ordered CdTe0.5Se0.5 (No. 115), neutral Vac_Se, vs. pure elements, 32 atoms/cell by DFT (PBEsol) (remark: doubtful: it includes the strain energy of another functional's geometry) => defect formation energy 2.87 eV
LiSbTe2 (R-3m), neutral Li vacancy, under -1% of biaxial strain in the (0001) plane (on the ordered crystal's own axes), 28-atom cell, from the pure elements by revPBE+D3(BJ) (remark: doubtful: it includes the strain energy of another functional's geometry) => defect formation energy 1.97 eV
pyrite-type zinc diselenide, neutral Se_Zn, 24-atom supercell, Zn-rich conditions by DFT (LDA) (remark: doubtful: it includes the strain energy of another functional's geometry) => defect formation energy 3.32 eV
BaPtSi3 (No. 107), neutral C_i, vs. pure elements, 25 atoms/cell by DFT (r2SCAN) => defect formation energy 1.27 eV
YC6 (No. 194), neutral Vac_Y, 42-atom supercell, C-rich conditions by DFT (r2SCAN) (remark: doubtful: it includes the strain energy of another functional's geometry) => defect formation energy -0.35 eV
BaSrAl7Ge (No. 99), neutral Vac_Al (site 4 of 5), vs. pure elements, 30 atoms/cell by MACE-MPA-0 (machine-learned potential) => defect formation energy 0.87 eV
L21 NbRu2Al, neutral Ru_Al, vs. pure elements, 32 atoms/cell by PET-OMAD-S (machine-learned potential) => defect formation energy 3.37 eV
ordered In0.5Ga0.25Al0.25As (No. 160), neutral Vac_Al, vs. pure elements, 32 atoms/cell by optB88-vdW (remark: doubtful: it includes the strain energy of another functional's geometry) => defect formation energy 3.17 eV
Ge3Sn3N8 (C2), neutral N vacancy (site 3 of 4), 28-atom cell, from the pure elements by DFT (PBEsol) => defect formation energy 1.79 eV
PtSTe (No. 164), neutral Vac_Pt (next to 6 Te), vs. pure elements, 24 atoms/cell by DFT (LDA) (remark: doubtful: it includes the strain energy of another functional's geometry) => defect formation energy 1.84 eV
Ba2N (dibarium nitride) (No. 166), neutral Vac_Ba, 36-atom supercell, Ba-rich conditions by DFT (PBEsol) => defect formation energy 0.95 eV
SnBiSbTe4, neutral Vac_Te (next to 3 Sb and 3 Sn) in a sheet, vs. pure elements, 28 atoms/cell by LAK (remark: doubtful: it includes the strain energy of another functional's geometry) => defect formation energy 1.49 eV
AlTaO4 (aluminum tantalate) (No. 12), neutral Vac_Al, vs. pure elements, 36 atoms/cell by SevenNet-l3i5 (machine-learned potential) => defect formation energy 12.00 eV
Ba2As2Se5 (No. 4), neutral Vac_As (site 4 of 4), vs. pure elements, 36 atoms/cell by DFT (PBE) => defect formation energy 1.38 eV
C49 zirconium disilicide, neutral Vac_Si (next to 4 Si and 4 Zr), 30-atom supercell, Si-rich conditions by DFT (PBE) (remark: doubtful: it includes the strain energy of another functional's geometry) => defect formation energy 1.67 eV
ThIr2Si2 (No. 129), neutral B_i, vs. pure elements, 30 atoms/cell by PET-OMat-S (machine-learned potential) => defect formation energy 1.76 eV
ordered Sn0.5Ge0.5Se0.5Te0.5 (No. 6), neutral Vac_Se (next to 3 Ge), vs. pure elements, 32 atoms/cell by DFT (LDA) (remark: doubtful: it includes the strain energy of another functional's geometry) => defect formation energy 2.13 eV
In2Ga3AlP6 (P3m1), neutral Ga vacancy (site 2 of 3), 36-atom cell, from the pure elements by PET-OMat-S (machine-learned potential) => defect formation energy 4.19 eV
PtPdGeSi (No. 26), neutral Vac_Pd, vs. pure elements, 32 atoms/cell by DFT (PBEsol) => defect formation energy 1.69 eV
ordered Sn0.2Ge0.8S0.2Te0.8 (No. 8), neutral Vac_Ge (site 3 of 4), vs. pure elements, 30 atoms/cell by rev-vdW-DF2 (remark: doubtful: it includes the strain energy of another functional's geometry) => defect formation energy 1.17 eV
hcp silver, neutral B_i, -0.75% biaxial (0001) strain, 36-atom supercell, elemental reference states by PBE+D3(BJ) (remark: doubtful: it includes the strain energy of another functional's geometry) => defect formation energy 2.13 eV
wurtzite magnesium telluride, neutral Li_i, 36-atom supercell, Te-rich conditions by DFT (LDA) (remark: doubtful: it includes the strain energy of another functional's geometry) => defect formation energy 0.46 eV
GeSb2Se2Te2 (No. 160), neutral Sb_Te (6-fold site), vs. pure elements, 28 atoms/cell by DFT (LDA) (remark: doubtful: it includes the strain energy of another functional's geometry) => defect formation energy -0.41 eV
Zr2Sn2S7Se (Cm), neutral Sn interstitial, 24-atom cell, from the pure elements by DFT (PBE) => defect formation energy -0.78 eV
Hf2TiC3 (No. 164), neutral Vac_C (next to 6 Hf), vs. pure elements, 24 atoms/cell by DFT (PBE) (remark: doubtful: it includes the strain energy of another functional's geometry) => defect formation energy 1.39 eV
ordered NbW0.5Mo0.5Se4 (No. 25), neutral W_i, vs. pure elements, 24 atoms/cell by r2SCAN+rVV10 => defect formation energy 2.02 eV
ZnGeN2 (zinc germanium nitride) (No. 166), neutral Vac_N, vs. pure elements, 28 atoms/cell by DFT (LDA) (remark: doubtful: it includes the strain energy of another functional's geometry) => defect formation energy 2.43 eV
CuAl4 (No. 71), neutral Vac_Al (next to 8 Al and 4 Cu), 35-atom supercell, Al-rich conditions by DFT (PBEsol) => defect formation energy 0.48 eV
Na2Be3S4 (No. 187), neutral Vac_S (3-fold site), vs. pure elements, 27 atoms/cell by MACE-MPA-0 (machine-learned potential) => defect formation energy 4.64 eV
TaNbO5 (No. 11), neutral Vac_O (site 3 of 4), vs. pure elements, 28 atoms/cell by SevenNet-l3i5 (machine-learned potential) => defect formation energy 5.74 eV
TiMoN (No. 156), neutral Vac_N, vs. pure elements, 27 atoms/cell by DFT (PBE) (remark: doubtful: it includes the strain energy of another functional's geometry) => defect formation energy 2.84 eV
SiO2 (silica) (No. 20), neutral Vac_O (site 3 of 3), 36-atom supercell, Si-rich conditions by SevenNet-l3i5 (machine-learned potential) => defect formation energy 1.00 eV